Computed values

PET-MAD-S 1.6 (machine-learned potential) gives C14H18Br2At2N2 (space group P-1) (+1.5% uniaxial strain along [100], other dimensions held) an E_strain of 0.093 meV atom⁻¹ and a longitudinal stress in uniaxial tension (+) or compression (−) of 0.087 GPa.

r2SCAN predicts that NbZn2Tl (space group P4/mmm, tetragonal) has a c13 of 75.12 GPa, a c33 of 191.2 GPa, a c44 of 67.50 GPa, a ν_VRH of 0.270, a polycrystalline longitudinal sound velocity of 4.502 km/s and a transverse elastic wave velocity in the polycrystal of 2.528 km/s.

HSE12s predicts that AlW5 (space group C2/m, monoclinic) (remark: without LO-TO splitting) has a maximum zone-center phonon frequency (no LO-TO splitting) of 329 1/cm.

r2SCAN predicts that MnTiSb2 (space group P-3m1, trigonal) (spins 120° spiral) has a density of electronic states g(E) within roughly 0.4 eV on either side of the Fermi level of 0.541 states/eV per atom and a maximum local spin moment of 3.910 μB.

r2SCAN predicts that MnFe7 (space group Im-3m) has a total magnetic moment per atom of 2.8 Bohr magnetons per atom.

SevenNet-l3i5 (machine-learned potential) predicts that Pb3SrTa2O9 (space group P-3m1, trigonal) has a softest optical mode frequency at q = 0 (negative if unstable) of -149.4 1/cm.

r2SCAN+rVV10 predicts that ZrTi3Co2Ni2Ge4 (space group Pm, monoclinic) (at 4.5 GPa) has a volume of 14 Å^3/atom.

v2-sregTM predicts that Zr2PtNi (space group P21/m, monoclinic) has a calculated band-gap energy of 0.0 eV.

PBEsol gives CdTiSeO6 (space group P-31c, trigonal) a θ_D^el of 452.9 K.

PET-OMat-S+D3(BJ) (machine-learned potential) predicts that Zn3S2Se (space group P-4m2, tetragonal) has a formation energy of -0.8 eV/atom.

TASK gives ZrIrNiSn (space group R3m, rhombohedral) (-2.4% uniaxial strain along [11-20]) a density of electronic states g(E) within roughly 0.2 eV on either side of the Fermi level of 0.599 states/eV per atom and a mean Fermi velocity ⟨v_F⟩ of 3.955 10⁵ m/s.

HSE06 gives RuPtNi4Si6 (space group Pmm2, orthorhombic) a density of electronic states g(E) within roughly 0.4 eV on either side of the Fermi level of 0.160 states/eV per atom.